Simulation summary

Calculations on Sr4N2ClF in R-3m with DFT-r2SCAN yield a me* of 0.43 mₑ.

With r2SCAN+rVV10, we obtain for rhombohedral FrGdS2 in R-3m a me* of 0.50 mₑ.